Calculated properties

formula	symmetry	case	method	remark	net magnetic moment of the simulation cell (spin only) [μB]	largest atomic spin magnetic moment [μB]
Cd<sub>5</sub>S<sub>2</sub>SeTe<sub>2</sub>	No. 8	As incorporated on the Te sublattice (site 2 of 2), 1-in-6 replacement	DFT-PBEsol	doubtful	0.412	0.056
Li<sub>3</sub>Cl<sub>2</sub>Br	No. 12	S incorporated on the Br sublattice, 1-in-5 replacement	AM05	-	1	0.426